ordered Cd₀.₅Zn₀.₅O (space group P3m1), N_O defect (site 2 of 8), x_N = 12.5% by HSE06 => calculated E_LUMO − E_HOMO 0.000 eV
In₃Ga₃As₅Sb (space group P3m1) by LDA => calculated E_LUMO − E_HOMO 0.000 eV